DFT results

low quartz (silica) ((0001) in-plane biaxial strain of -1%) was studied in non-SCC DFTB (tight binding), where its lowest optical phonon at the zone centre (negative if imaginary) equals 116.0 cm⁻¹.